Computed values

With r²SCAN, we obtain for the Al_Hf-S_O associate in m-HfO2 (q = -1, 4-fold coordinated O site, host O–Hf bond lengths 2.14–2.25 Å) a Bader charge of one O atom 3.8 Å from the defect center of -1.36 e, a Bader charge of one O atom 4.0 Å from the defect center of -1.36 e, a Bader charge of one Hf atom 4.1 Å from the defect center of 2.63 e and a Bader charge of one O atom 5.2 Å from the defect center of -1.29 e.